At the r²SCAN+rVV10 level, rhombohedral Ca3 Te4 Y1 (R-3m, no. 166) shows an energy of formation of -1.82 eV per atom.
According to r²SCAN, monoclinic Ba8 Ge1 O72 Te7 W16 (Cm, no. 8) has an energy of formation of -2.30 eV per atom.
At the r²SCAN+rVV10 level, the monoclinic Ga1 La1 Se2(010) surface (Pm, no. 6) (remark: a learned potential puts a cut that couldn't be used 0.07 J/m² lower) shows a semilocal electron affinity of 3.98 eV and a semilocal ionisation energy of 4.63 eV.
According to GGA-PBEsol, the CaFe2O4-type strontium scandate(001) surface has an ionization potential of 5.30 eV.
According to r²SCAN, the tetragonal Pt4 Rh5(301) surface (I4/mmm, no. 139) has an adsorption energy of H by r2SCAN of -0.675 eV, an adsorption energy of CO by r2SCAN of -2.23 eV and an adsorption energy of H less that of CO by r2SCAN of 1.56 eV.
According to RPBE, the cubic Ti1 W3(110) surface (Fm-3m, no. 225) (slab: large) has an adsorption energy of CO by RPBE of -2.20 eV.
According to HSE, tetragonal Ag1 In1 Te4 Zn2 (I-4, no. 82) has a net moment of 0.00 μB per atom.
Measurements on Hf (P63/mmc) find a shear modulus of 56 GPa (hcp, polycrystal, 298 K) and a Young's modulus of 138 GPa (hcp). According to r²SCAN, hcp Hf (P63/mmc) has a shear modulus of 62 GPa and a Young's modulus of 157 GPa.
According to r²SCAN+rVV10, orthorhombic As1 Pr1 Te1 (Pnma, no. 62) has a density of 6.88 g/cm³ and an energy above competing phases of -74 meV/atom.
According to G0W0@r²SCAN, CsBiCdTe3 (Cmcm) has a computed band gap by G0W0 of 1.51 eV.
At the r²SCAN level, orthorhombic B1 Co6 Ge2 (Amm2, no. 38) shows an energy of formation of -0.03 eV per atom.
According to r²SCAN, a dilute Al dopant in cubic C1 N7 Ti8 (Fm-3m, no. 225) has a heat of solution of Al of -0.61 eV, a heat of solution of Al at saturation of 1.01 eV and a change of volume by one atom of Al of -1.9 Å³.
According to r²SCAN+rVV10, orthorhombic Mn1 Pa1 Si2 (Cmcm, no. 63) has a volume of 16.8 Å³ per atom.
At the r²SCAN level, the (10-11) surface of MgAu2Ga (P63/mmc) shows a work function of 3.99 eV.
According to r²SCAN, a neutral missing Tb atom in tetragonal Be2 Pt2 Tb1 (P4/nmm, no. 129) (Tb-rich regime) has a defect formation energy of 4.06 eV.
According to r²SCAN, the hexagonal Li1 Pd1(10-11) surface (P-6m2, no. 187) has a surface energy of 1.17 J/m².
At the r²SCAN level, rhombohedral C35 O1 Ta14 Zr21 (R3, no. 146) (spin polarisation off) shows a volume of 12.1 Å³ per atom.
According to r²SCAN, InSe (Pnnm) has a shear modulus of 18 GPa and a Young's modulus of 43 GPa.
According to r²SCAN, the tetragonal Cu6 Si2 Sr1(001) surface (P4/mmm, no. 123) has a work function of 1.98 eV.
According to r²SCAN, MnFeTi2O6 (P1) has an energy of formation of -2.68 eV per atom.
According to r²SCAN+rVV10, the triclinic Pr12 Se28 Si5(010) surface (P1, no. 1) (remark: may be polar) has a surface energy of 0.72 J/m².
At the DD-RSH-CAM with spin-orbit coupling level, K2NiF4-type Ba₂ZrO₄ shows a computed excess of the least direct gap over the band gap by DD-RSH-CAM of 0.20 eV.
At the r²SCAN level, orthorhombic Pd1 Ti1 Zr1 (Amm2, no. 38) shows a bulk modulus of 133 GPa.
At the r²SCAN level, interstitial He in TiMoAl6 (P4/mmm) shows a binding energy of one added He atom of -3.99 eV, a volume that one added He atom takes up of 8.2 Å³ and a change of the cell's net moment with one He atom added of 0.00 μB.